DFT results

DD-RSH-CAM run on InAl3P4 (P-43m), Zr on In's site, an ordered alloy finished: nearest-neighbour distance d_NN of Zr (neighbour: P), charge +1 = 2.51 Å, Zr displacement from the ideal lattice site, charge state +1 = 0.02 Å